Compound; Symmetry; System; Functional; Result; observed
BeCdHgTe₃; Cm; -; r2SCAN; "lowest q = 0 optical phonon frequency ν_opt (minus sign if imaginary) 28.64 1/cm; lattice thermal conductivity at 300 K, averaged over x, y and z 1.936 W/(m K); κl,avg (300 K, no isotope scattering) 1.950 W/(m K)"; -
strontium zinc oxide; R-3m; P = 12 GPa; PBEsol+D3(BJ)+U; lowest q = 0 optical phonon frequency ν_opt (minus sign if imaginary) 92.59 1/cm; -
stannic oxide; C2/m; -; PBEsol; "lowest q = 0 optical phonon frequency ν_opt (minus sign if imaginary) 103.3 1/cm; lattice thermal conductivity at 300 K, averaged over x, y and z 24.27 W/(m K); κl,avg (300 K, no isotope scattering) 25.16 W/(m K)"; SnO2 (P42/mnm): thermal conductivity = 30.3 W/(m K) (ceramic, 311 K, 98% SnO2, bulk density 6.62 g/cm3)
enargite (Cu₃AsS₄); -; +1% (100) biaxial strain, out-of-plane dimension fixed; PBEsol; lowest q = 0 optical phonon frequency ν_opt (minus sign if imaginary) 62.65 1/cm; -
Sr₂CuPbTe₄; P2/m; -; PET-OMat-S (machine-learned potential); lowest q = 0 optical phonon frequency ν_opt (minus sign if imaginary) 21.53 1/cm; -
Mg₂Zr₂Zn; I4/mmm; -; PBEsol; lowest q = 0 optical phonon frequency ν_opt (minus sign if imaginary) 92.25 1/cm; -
AlB₂P₂Sb; P3m1; -; PBEsol; lowest q = 0 optical phonon frequency ν_opt (minus sign if imaginary) 92.52 1/cm; -
Sn₂GeSi₇; R3m; -; r2SCAN; "lowest q = 0 optical phonon frequency ν_opt (minus sign if imaginary) 49.03 1/cm; lattice thermal conductivity at 300 K, averaged over x, y and z 43.63 W/(m K); lattice thermal conductivity κ⊥ (normal to c) at 300 K 53.48 W/(m K); phonon thermal conductivity along the c-axis at 300 K 23.95 W/(m K); κl,avg (300 K, no isotope scattering) 51.38 W/(m K)"; -